* bare Ru(0001), C atom (in C5H5; bonded to H and 2 C, and to 2 Ru of the surface) of the adsorbed product of the step RuCp2 → Ru(C5H5)* + C5H5*, coverage 0.99 per nm²: RPBE ΔSCF on r²SCAN+rVV10 geometries (remark: its lab check passed, but had no case like this; the product may have lower forms) core-level C 1s binding energy (from the Fermi level, calibrated to one measured line) 284.49 eV
* polar o-HfO2 with 3.12% of the cations replaced by Sr and 1.56% of the O sites left vacant as compensation, (111) film, +2% epitaxial strain, one Hf31SrO63 SQS supercell: r2SCAN (remark: not checked against measurements) computed band gap (counting any defect levels) 4.23 eV
* amorphous phase of In-Ga-Zn-O with 1:1:2 cation stoichiometry, O atom (bonded to 1 In and 2 Zn; 2.82 Å from the defect) at an O vacancy holding one H (charge -1; as H on metal; the missing O was bonded to 1 In, 1 Ga and 2 Zn; nearest metals In at 1.7 Å, In at 2.1 Å, Zn at 2.2 Å, Ga at 2.7 Å and Zn at 3.2 Å): LAK on r²SCAN geometries (remark: such values missed their lab check; a learned potential made the glass; metals trap two of the electrons, and in HSE06 such forms are almost never as stable as charge +1; includes a lasting rearrangement of the glass) quadrupole coupling C_Q of ¹⁷O 3.84 MHz
* amorphous HfOF2 model, reaction Hf* + 4 F* + 4 Hhfac(g) → Hf vacancy + Hf(hfac)4(g) + 4 HF(g) at a top Hf atom (originally bonded to 6 F), surface unit cell of 1.39 nm²: r²SCAN+rVV10 (remark: this method missed its lab check on which materials etch; one site of one small amorphous model) overall reaction energy per atom removed 2.22 eV
* Pb (Fm-3m), (9 -1 1) surface, unreconstructed, vicinal to (100): RPBE on rescaled PBEsol geometries (remark: not checked against measurements) surface energy 0.25 J/m²
* ordered Hf0.5Zr0.5O2 (Pc), Sb substituting for Hf (Sb_{Hf}), polar orthorhombic phase, Hf and Zr in alternate (001) planes, charge -2, spin 1/2, about C1 symmetry, nucleus: O with 2 Zr at 2.11 to 2.16 Å, 1 Hf at 2.19 Å and 1 Sb at 2.36 Å, 5.43 Å from the atom with the most spin: r²SCAN on HSE06 geometries (remark: this charge is never the stable one; a lower, rearranged state exists) quadrupole coupling eQVzz/h of ¹⁷O -0.77 MHz, net spin on the atom (in its Voronoi cell) 0.007 electrons
* bond scission in Ta(NH2)Cl3* to give TaCl3* and NH2* on the N-terminated ε-TaN(10-11) slab: rev-vdW-DF2 (remark: this method puts whole depositions too far uphill) reaction energy (each species adsorbed separately) -0.43 eV
* OH⁻-induced Si–N scission of Si(OSiH3)2(NH2)-NHSiH3 (SiON cluster model) in water, associative pathway, 3 additional explicit waters, etchant concentration 1 mol/L: LC-ωPBE-D3(BJ)/SMD//B3LYP-D4 (remark: this method missed its lab check; probably overstates the barrier, as another protonated group would leave first; ωB97M-V's Si-N barriers are far below those from measured etch rates) Gibbs energy barrier at 25 °C (largest rise from the reactants or any minimum reached first, even off the path) 55.7 kJ/mol, log10 of the Eyring rate per bond in s⁻¹ (25 °C, 1 mol/L of etchant) 3.0
* gaseous InMe2(Me-amd), name: (N,N'-dimethylacetamidinato)dimethylindium: r²SCAN-D4//ωB97X-D3(BJ) (remark: not checked against measurements) vertical ionization energy 7.31 eV, adiabatic ionization energy 6.95 eV
* a shorted capacitor of polar (Pca21) Hf0.5Zr0.5O2 (001) between W(110) electrodes, 8 cation planes thick, ordered alloy, bcc W strained to fit the film, abrupt single-domain model, polarization counted from cubic fluorite, with 1/2 F added for each outermost cation at its top interface, polarized toward the top interface: LDA on r²SCAN+rVV10 geometries (remark: not checked against measurements) shift of the top interface's electron barrier from the stoichiometric interface's 0.05 eV
* hydroxylated wurtzite ZnO(0001) (5.6 bridging OH/nm²), surface Zn atom (bonded to 3 O, and to O of the adsorbate; 1.3 Å below the adsorbate-free surface's top heavy atom) beside intact adsorbed EtOH, 0.92 nm⁻² coverage: r²SCAN ΔSCF on r²SCAN+rVV10 geometries (remark: the slab has an unscreened polarization field; at best metastable, as a reacted form is lower; a bond of the surface opens) final-state (screening) part of the Zn 2p3/2 shift (relative to the substrate's own line) 0.20 eV
* layered hexagonal (held flat) AlN with Ca on 4.17% of the cation sites and Zr on 4.17% of the cation sites, stress-free, one quasi-random Al44Ca2Zr2N48 cell: HSE06 on r²SCAN+rVV10 geometries (remark: not checked against measurements) highest filled level relative to the wurtzite phase's (aligned at the anions) 0.82 eV, lowest empty level relative to the wurtzite phase's (aligned at the anions) -0.20 eV
* bare C54-TiSi2(001), surface Ti atom (bonded to 8 Si, and to Cl of the adsorbate; 0.1 Å above the adsorbate-free surface's top heavy atom) beside reacted SiMe3Cl (split into C3H9Si (on Si and Ti) and Cl (on Ti)), coverage 0.64 per nm²: r²SCAN+rVV10 (remark: the thin slab distorts; the surface is metastable, as it has a lower form; other products may be lower) shortest bond length Ti-Si 2.64 Å, longest bond length Ti-Si 2.94 Å, bond length Ti-Cl (to the adsorbate) 2.28 Å
* single platinum adatom on the silicon (100)-(2×1) surface with one hydrogen atom bonded to every dimer atom, with any surface reaction taken into account: rev-vdW-DF2 (remark: the same calculation in r2SCAN+rVV10 missed its lab check; it reacts with the surface, and a lower structure may well be missing; the program warned about an electronic state) binding energy against the free atom (positive if bound) 4.99 eV
* substitutional F at the O site in low-density amorphous InGaZnO4 (ρ = 5.24 g/cm³), at the oxygen site bound to gallium at 1.86 and 1.90 Å and to zinc at 2.03 and 2.27 Å prior to defect formation: DD-PBE0 (remark: a learned potential made the glass; not checked against measurements; one site in one model; the ion has left its site, so it's more like an interstitial near a neutral vacancy) transition level below conduction band (+1/-1) 0.10 eV
* wurtzite GaN with Mg on 16.7% of the cation sites and Nb on 8.33% of the cation sites, stress-free, one quasi-random Ga36Mg8Nb4N48 cell, uniform polarization reversal through the layered hexagonal structure: r²SCAN+rVV10 (remark: not checked against measurements) switching barrier 315.8 meV per formula unit, energy of the reversed state relative to the start, with the dopants left in place 4.8 meV per formula unit, spontaneous polarization (half the charge switched along c) 128.9 μC/cm²
* gas-phase DEA channel CF3CH=CHF + e⁻ → CF3CHCH⁻ + F, parent molecule: (E)-1,3,3,3-tetrafluoropropene: ωB97M-V//ωB97X-D3(BJ) (remark: not checked against measurements) thermochemical threshold energy at 0 K 3.71 eV
* zinc-blende InP (F-43m), Li on In's site, net spin 0 μB at charge 0 and 1 μB at charge -1: HISS (remark: from an extrapolated curve; such values missed their lab check) relaxation energy (charge 0, from the geometry of charge -1) 1.32 eV
* V_O defect in the interface region of a-Al2O3 on a-InGaZnO4, 6.4 Å from interface 1 in a-InGaZnO4, coordinated by 2 In and 2 Zn, EF at the a-InGaZnO4 VBM, chemical potential referenced to O2 molecules: r2SCAN (remark: one site in one model; the defect moves or rebonds away from this site; not converged with the cell's size; a lower structure may be missing; not checked against measurements) formation energy (charge +2) -0.98 eV
* reaction Al(CH3CH(CH2)CH3)2(CH2CHCH2)* → Al(CH3CH(CH2)CH3)(CH2CHCH2)* + CH3CH(CH2)CH3* on Al/Rh-terminated RhAl(110): harmonic transition-state theory on rev-vdW-DF2 (remark: this method missed its lab check on barriers; no saddle was found on the path) log10 of the backward rate constant in s⁻¹ (300 °C, per site at unit coverages) 10.3, log10 of the reaction probability per collision from the gas (300 °C) 0.0
* the gas-phase reaction TeF2 + H2O → TeF(OH) + HF: transition-state theory on ωB97M-V//PBE0-D3(BJ) (remark: not checked against measurements; the barrier from the reactants' complex may be much higher) log10 of the rate per molecule in s⁻¹ under 100 Pa of the co-reactant (200 °C) 0.2, log10 of the rate per molecule in s⁻¹ under 100 Pa of the co-reactant (300 °C) 0.6, log10 of the rate per molecule in s⁻¹ under 100 Pa of the co-reactant (400 °C) 0.9
* EtCp/CoAl(110) (Al/Co-terminated), 1.6 nm² surface supercell: rev-vdW-DF2 work function (2.5 per nm²) 3.68 eV, mean Bader charge per adsorbate (2.5 per nm²) -0.94 e, work function (4.4 per nm²) 3.81 eV, mean Bader charge per adsorbate (4.4 per nm²) -0.81 e
* reaction [Zn(H2O)6]²⁺ + C4H2O4²⁻ ⇌ [Zn(C4H2O4)(H2O)5] + H2O in aqueous solution, ligand, in any protonation state: maleate: ωB97M-V/SMD//B3LYP-D4 with 12 explicit outer waters (remark: this method missed its lab check; the method's mean absolute error on like measurements is 1.8 log units) log10 of the binding constant at 25 °C 5.9, standard Gibbs energy of reaction at 25 °C -33.9 kJ/mol
* carbon (Fd-3m), interstitial B (B_{i}), in the lowest-lying minimum on its diffusion path: r2SCAN (remark: a rival form or path lies close; this method missed its lab check) relaxation volume (charge +1, Fermi level at the valence band top) 11.5 Å³, relaxation volume (charge +1, Fermi level at the conduction band bottom) 12.3 Å³